Computed values

Task: estimate the HISS result for Co3Zn4 (R-3m) (remark: doubtful: the cells may differ in a second way, such as a distortion that only some of them made, so their differences needn't come from the stated change).
Answer: D(E) averaged from about 0.2 eV below to about 0.2 eV above E_F 0.258 states/eV per atom

Q: What does rev-vdW-DF2 give for TiTeSe2 (Pm) (+2.4% uniaxial strain along [100])?
A: The elastic strain energy is 3.697 meV/atom and the uniaxial stress (+ tensile, − compressive) is 2.251 GPa.

Q: What does BEEF-vdW give for HfPtSSe3 (Pm)?
A: The cell volume per atom is 25 Å³/atom.

Q: What does DFT (PBEsol) give for layered LiCrO2 (R-3m) (spins alternating (0001) planes)?
A: The ρ is 4.348 g cm⁻³ and the mean distance to the closest neighbouring atom is 2.023 Å.

Task: estimate the r2SCAN meta-GGA result for SrCa3V2O8 (Amm2).
Answer: net spin moment 0.1 μB per atom

Q: What does BEEF-vdW give for Ba2LaIrO6 (C2/m)?
A: The D(E) averaged from about 0.2 eV below to about 0.2 eV above E_F is 0.382 states/eV per atom, the spin polarization around the Fermi energy is -98.26 % and the largest local magnetic moment (spin contribution) is 1.161 μ_B.

Q: What does PET-OMAD-S (machine-learned potential) give for La8IrRuZn6 (Cmmm) (at p = 3 GPa) (remark: doubtful: it relaxed to a cell whose proportions differ from the given one's by over 8%)?
A: The cell volume per atom is 23 Å³/atom.

Q: What does rMS-RPBEl give for In2Sc3Ga2N7 (I4mm)?
A: The calculated smallest direct gap is 0.753 eV.

Q: What does PBEsol+DMFT give for IrNi5 (P-62m) (-0.75% (0001) biaxial strain)?
A: The largest persistent d-electron local moment in the paramagnet is 0.280 μ_B, the largest instantaneous d-shell magnetic moment is 1.061 μ_B and the m*/m_band is 1.736.

Task: estimate the PET-OMat-S (machine-learned potential) result for Zn2LaAuTe4 (P2/m).
Answer: ΔH_f -0.5 eV/atom

Task: estimate the DFT (PBEsol) result for Ag4In3SbO4S4 (I4mm).
Answer: cell volume per atom 16 Å³/atom

Q: What does r2SCAN meta-GGA give for GaAlN2 (Cm) (+0.75% (100) biaxial strain)?
A: The calculated VBM–CBM gap is 3.3 eV.

Q: What does MS-B86bl give for Ca2Au4Zn3Ga (P-4m2) (remark: doubtful)?
A: The D(E) averaged from about 0.2 eV below to about 0.2 eV above E_F is 0.409 states/eV per atom.

Task: estimate the DFT (PBEsol) result for Ti2CrIr2CuGa2 (Fmm2).
Answer: D(E) averaged from about 0.4 eV below to about 0.4 eV above E_F 0.621 states/eV per atom, spin polarization around the Fermi energy -34.34 %, largest local magnetic moment (spin contribution) 0.881 μ_B and energy difference ΔE with respect to the P-4m2 arrangement having 100% dissimilar-atom pairs 71.18 meV/atom

Task: estimate the BLYP result for CoNiSi2 (P2_1) (+3.6% (010) biaxial strain) (remark: doubtful: the average over energy may be far from the value at the Fermi level itself, and can even change the other way).
Answer: D(E) averaged from about 0.2 eV below to about 0.2 eV above E_F 0.413 states/eV per atom

Task: estimate the PET-OMat-S (machine-learned potential) result for FeAlSi2 (Cmcm).
Answer: polycrystalline shear modulus in the Voigt-Reuss-Hill approximation 82.36 GPa, Hill Young's modulus E_H 208.8 GPa, Poisson's ratio (Voigt–Reuss–Hill average) 0.267, polycrystalline longitudinal elastic wave velocity v_l 7.660 km/s, transverse sound velocity v_t of the polycrystalline aggregate 4.316 km/s and θ_D from elastic constants 607.2 K